MgAgGa3 (space group P21/m) by r²SCAN => Ag 4d electron count per atom (filled states) 9.8, centre of gravity of the occupied Ag 4d states with respect to the Fermi energy -5.59 eV, Ga 4s electron count per atom (filled states) 1.2, centre of gravity of the occupied Ga 4s states with respect to the Fermi energy -6.20 eV, Ga 4p electron count per atom (filled states) 2.3, centre of gravity of the occupied Ga 4p states with respect to the Fermi energy -3.77 eV
triclinic CsRb<sub>6</sub>Au<sub>2</sub>O (space group P1, #1) by r²SCAN => Cs 5p electron count per atom (filled states) 6.0, centre of gravity of the occupied Cs 5p states with respect to the Fermi energy -10.86 eV, Rb 4p electron count per atom (filled states) 6.0, centre of gravity of the occupied Rb 4p states with respect to the Fermi energy -12.89 eV, Au 5d electron count per atom (filled states) 9.9, centre of gravity of the occupied Au 5d states with respect to the Fermi energy -3.96 eV
tetragonal Ba<sub>4</sub>AgIn (space group P4/mmm, #123) by r²SCAN => Ba 5p electron count per atom (filled states) 6.0, centre of gravity of the occupied Ba 5p states with respect to the Fermi energy -14.50 eV, Ag 4d electron count per atom (filled states) 9.9, centre of gravity of the occupied Ag 4d states with respect to the Fermi energy -4.73 eV, In 5s electron count per atom (filled states) 1.7, centre of gravity of the occupied In 5s states with respect to the Fermi energy -5.01 eV
tetragonal Cs<sub>2</sub>MgGeTe<sub>4</sub> (space group I-42m, #121) by r2SCAN+rVV10 => Cs 5p electron count per atom (filled states) 6.0, band center ε_5p − E<sub>VBM</sub> of occupied Cs states -8.26 eV, Ge 4s electron count per atom (filled states) 1.4, band center ε_4s − E<sub>VBM</sub> of occupied Ge states -8.70 eV, Ge 4p electron count per atom (filled states) 2.4, Te 5s electron count per atom (filled states) 1.8
RhPd3Pt2 (space group P4/mmm) by r²SCAN => Rh 4d electron count per atom (filled states) 8.1, centre of gravity of the occupied Rh 4d states with respect to the Fermi energy -2.64 eV, Pd 4d electron count per atom (filled states) 9.2, centre of gravity of the occupied Pd 4d states with respect to the Fermi energy -2.92 eV, Pt 5d electron count per atom (filled states) 9.0, centre of gravity of the occupied Pt 5d states with respect to the Fermi energy -3.07 eV
Ta2Ru5SiB2 (space group P4/mbm) by r²SCAN => Ta 5d electron count per atom (filled states) 3.7, centre of gravity of the occupied Ta 5d states with respect to the Fermi energy -3.19 eV, Ru 4d electron count per atom (filled states) 7.3, centre of gravity of the occupied Ru 4d states with respect to the Fermi energy -3.27 eV, Si 3p electron count per atom (filled states) 2.7, centre of gravity of the occupied Si 3p states with respect to the Fermi energy -4.55 eV
C8H9CoNO6 (space group P-1) by r2SCAN+rVV10 => C 2p electron count per atom (filled states) 2.4, band center ε_2p − E<sub>VBM</sub> of occupied C states -5.82 eV, O 2p electron count per atom (filled states) 4.8, band center ε_2p − E<sub>VBM</sub> of occupied O states -4.94 eV
triclinic C<sub>5</sub>H<sub>5</sub>N<sub>5</sub>O<sub>2</sub> (space group P-1, #2) by r2SCAN+rVV10 => C 2p electron count per atom (filled states) 2.6, band center ε_2p − E<sub>VBM</sub> of occupied C states -5.93 eV, H 1s electron count per atom (filled states) 0.6, band center ε_1s − E<sub>VBM</sub> of occupied H states -6.40 eV, O 2p electron count per atom (filled states) 4.4, band center ε_2p − E<sub>VBM</sub> of occupied O states -3.82 eV
TiNbGeC (space group P-6m2) by r²SCAN => Ti 3d electron count per atom (filled states) 2.9, centre of gravity of the occupied Ti 3d states with respect to the Fermi energy -2.80 eV, Nb 4d electron count per atom (filled states) 4.1, centre of gravity of the occupied Nb 4d states with respect to the Fermi energy -3.43 eV, Ge 4s electron count per atom (filled states) 1.4, centre of gravity of the occupied Ge 4s states with respect to the Fermi energy -8.95 eV
orthorhombic ZnN<sub>6</sub>O<sub>14</sub> (space group Fdd2, #43) by r2SCAN+rVV10 => Zn 3d electron count per atom (filled states) 10, band center ε_3d − E<sub>VBM</sub> of occupied Zn states -4.46 eV, N 2p electron count per atom (filled states) 2.0, band center ε_2p − E<sub>VBM</sub> of occupied N states -8.19 eV, O 2p electron count per atom (filled states) 4.3, band center ε_2p − E<sub>VBM</sub> of occupied O states -3.95 eV
tetragonal Y<sub>2</sub>MgIn (space group P4/mmm, #123) by r²SCAN => Y 4d electron count per atom (filled states) 2.3, centre of gravity of the occupied Y 4d states with respect to the Fermi energy -1.43 eV, In 5s electron count per atom (filled states) 1.2, centre of gravity of the occupied In 5s states with respect to the Fermi energy -5.76 eV, In 5p electron count per atom (filled states) 2.6, centre of gravity of the occupied In 5p states with respect to the Fermi energy -1.91 eV
Y2Ag5Zn12 (space group R-3m) by r²SCAN => Y 4d electron count per atom (filled states) 2.7, centre of gravity of the occupied Y 4d states with respect to the Fermi energy -2.05 eV, Ag 4d electron count per atom (filled states) 9.8, centre of gravity of the occupied Ag 4d states with respect to the Fermi energy -5.35 eV, Zn 3d electron count per atom (filled states) 10, centre of gravity of the occupied Zn 3d states with respect to the Fermi energy -7.61 eV
RbAgIrF6 (space group C2) by r²SCAN => Rb 4p electron count per atom (filled states) 6.0, band center ε_4p − E<sub>VBM</sub> of occupied Rb states -9.32 eV, Ag 4d electron count per atom (filled states) 9.9, band center ε_4d − E<sub>VBM</sub> of occupied Ag states -1.25 eV, Ir 5d electron count per atom (filled states) 6.4, band center ε_5d − E<sub>VBM</sub> of occupied Ir states -3.24 eV
tetragonal Y<sub>2</sub>CoPt<sub>4</sub>Ga<sub>3</sub> (space group P-4m2, #115) by r²SCAN => Ga 4s electron count per atom (filled states) 1.2, centre of gravity of the occupied Ga 4s states with respect to the Fermi energy -7.26 eV, Ga 4p electron count per atom (filled states) 2.4, centre of gravity of the occupied Ga 4p states with respect to the Fermi energy -3.64 eV
monoclinic SrAu<sub>3</sub>Sn<sub>2</sub> (space group C2/m, #12) by r²SCAN => Au 5d electron count per atom (filled states) 9.7, centre of gravity of the occupied Au 5d states with respect to the Fermi energy -4.82 eV, Sn 5s electron count per atom (filled states) 1.7, centre of gravity of the occupied Sn 5s states with respect to the Fermi energy -7.47 eV, Sn 5p electron count per atom (filled states) 3.1, centre of gravity of the occupied Sn 5p states with respect to the Fermi energy -3.25 eV
WIrPt (space group Imm2) by r²SCAN => W 5d electron count per atom (filled states) 4.9, centre of gravity of the occupied W 5d states with respect to the Fermi energy -3.36 eV, Ir 5d electron count per atom (filled states) 7.9, centre of gravity of the occupied Ir 5d states with respect to the Fermi energy -3.36 eV, Pt 5d electron count per atom (filled states) 8.8, centre of gravity of the occupied Pt 5d states with respect to the Fermi energy -4.20 eV
orthorhombic CeIrGe (space group Pnma, #62) by r²SCAN => Ce 5d electron count per atom (filled states) 2.4, centre of gravity of the occupied Ce 5d states with respect to the Fermi energy -2.80 eV, Ce 4f electron count per atom (filled states) 1.1, centre of gravity of the occupied Ce 4f states with respect to the Fermi energy -0.70 eV, Ir 5d electron count per atom (filled states) 7.9, centre of gravity of the occupied Ir 5d states with respect to the Fermi energy -2.77 eV
trigonal LiTlRuBr<sub>6</sub> (space group P312, #149) by r2SCAN+rVV10 => Tl 6s electron count per atom (filled states) 1.9, band center ε_6s − E<sub>VBM</sub> of occupied Tl states -3.88 eV, Tl 6p electron count per atom (filled states) 0.9, Ru 4d electron count per atom (filled states) 6.5, band center ε_4d − E<sub>VBM</sub> of occupied Ru states -2.98 eV, Br 4p electron count per atom (filled states) 5.3
tetragonal Ca<sub>2</sub>Ni<sub>4</sub>PtAs<sub>3</sub> (space group P-4m2, #115) by r²SCAN => Ni 3d electron count per atom (filled states) 8.9, centre of gravity of the occupied Ni 3d states with respect to the Fermi energy -1.95 eV, Pt 5d electron count per atom (filled states) 9.1, centre of gravity of the occupied Pt 5d states with respect to the Fermi energy -3.39 eV, As 4s electron count per atom (filled states) 1.7, centre of gravity of the occupied As 4s states with respect to the Fermi energy -11.96 eV
CaRh3Sn6 (space group Cmcm) by r²SCAN => Rh 4d electron count per atom (filled states) 8.5, centre of gravity of the occupied Rh 4d states with respect to the Fermi energy -2.91 eV, Sn 5s electron count per atom (filled states) 1.5, centre of gravity of the occupied Sn 5s states with respect to the Fermi energy -7.63 eV, Sn 5p electron count per atom (filled states) 2.6, centre of gravity of the occupied Sn 5p states with respect to the Fermi energy -3.39 eV
monoclinic Cs<sub>2</sub>CaCe<sub>2</sub>S<sub>6</sub> (space group C2/m, #12) by r2SCAN+rVV10 => Cs 5p electron count per atom (filled states) 6.0, band center ε_5p − E<sub>VBM</sub> of occupied Cs states -7.41 eV, Ce 5d electron count per atom (filled states) 2.2, Ce 4f electron count per atom (filled states) 1.0, band center ε_4f − E<sub>VBM</sub> of occupied Ce states -0.41 eV, S 3p electron count per atom (filled states) 4.8
Co3AlSi5 (space group C2/c) by r²SCAN => Co 3d electron count per atom (filled states) 8.1, centre of gravity of the occupied Co 3d states with respect to the Fermi energy -2.06 eV, Al 3p electron count per atom (filled states) 2.1, centre of gravity of the occupied Al 3p states with respect to the Fermi energy -4.68 eV, Si 3p electron count per atom (filled states) 2.8, centre of gravity of the occupied Si 3p states with respect to the Fermi energy -4.32 eV
SrNiIn3 (space group I4mm) by r²SCAN => Ni 3d electron count per atom (filled states) 9.0, centre of gravity of the occupied Ni 3d states with respect to the Fermi energy -1.47 eV, In 5s electron count per atom (filled states) 1.3, centre of gravity of the occupied In 5s states with respect to the Fermi energy -5.37 eV, In 5p electron count per atom (filled states) 2.3, centre of gravity of the occupied In 5p states with respect to the Fermi energy -2.54 eV
triclinic C<sub>12</sub>H<sub>8</sub>AgAsF<sub>6</sub>N<sub>4</sub>S (space group P-1, #2) by r2SCAN+rVV10 => As 4p electron count per atom (filled states) 0.9, band center ε_4p − E<sub>VBM</sub> of occupied As states -8.47 eV, N 2p electron count per atom (filled states) 3.4, band center ε_2p − E<sub>VBM</sub> of occupied N states -5.15 eV, H 1s electron count per atom (filled states) 0.7, band center ε_1s − E<sub>VBM</sub> of occupied H states -6.75 eV